Simulation summary

DFT-PBEsol run on intermetallic NaAuPb [Fmmm] finished: density of states N(E) averaged over approximately EF ± 0.4 eV = 0.344 states/eV per atom
DFT-PBE run on Ti2Mo2CN [I-4m2], neutral Ti vacancy defect (VTi), cell size N_atoms = 30 finished: density of states N(E) averaged over approximately EF ± 0.4 eV = 0.627 states/eV per atom
LDA+SOC run on ZrTi3Nb2N6 (zirconium titanium niobium nitride) [P4/mmm], C-on-N substitution (CN) (next to 6 Ti), C doping level: 16.7% finished: density of states N(E) averaged over approximately EF ± 0.4 eV = 0.402 states/eV per atom
DFT (r2SCAN) run on CsCl-type AlRu, Nb-on-Al substitution (NbAl), Nb doping level: 25% finished: density of states N(E) averaged over approximately EF ± 0.4 eV = 0.504 states/eV per atom
DFT-PBE run on SrCu2O3 [Pmmn], Lu substituting for Sr, 1 in 8 finished: density of states N(E) averaged over approximately EF ± 0.4 eV = 0.320 states/eV per atom
DFT-PBEsol run on omega-WB2, neutral B self-interstitial (B_i), cell size N_atoms = 48 finished: density of states N(E) averaged over approximately EF ± 0.4 eV = 0.274 states/eV per atom
DFT-PBEsol run on HfZrTi2N4 (hafnium zirconium titanium nitride) [I4/mmm], Mo-on-Hf substitution (MoHf), 1 out of 4 finished: density of states N(E) averaged over approximately EF ± 0.4 eV = 0.402 states/eV per atom
BLYP run on ZrNi4As2 (zirconium nickel arsenide) [P4_2/mnm] finished: density of states N(E) averaged over approximately EF ± 0.4 eV = 0.726 states/eV per atom